DFT results

Si, Au at a substitutional site adjacent to an interstitial vanadium atom, q = +1, S = 1/2, approximately C_2v symmetry | PBEsol on HSE06 geometries (remark: the ground state is unsure; may be spin-contaminated) | integrated spin density summed over all Au sites -0.11 electrons | integrated spin density summed over all Si sites -0.01 electrons | integrated spin density summed over all V sites 1.12 electrons